HSE06 on r²SCAN geometries predicts that an O atom (bonded to 3 In; to 2 In and 1 Ga without the defect; 2.72 Å from the defect) at interstitial H (charge -1; as a hydroxyl; nearest metals Ga at 2.3 Å, Ga at 2.4 Å, Ga at 3.0 Å, Ga at 3.0 Å and Ga at 3.1 Å) in amorphous InGaZnO4 of low density (5.53 g/cm³) (remark: such values missed their lab check; a learned potential made the glass; metals trap two of the electrons, and in HSE06 such forms are almost never as stable as charge +1; includes a lasting rearrangement of the glass) has a nuclear quadrupole coupling constant C_Q of ¹⁷O of -5.64 MHz.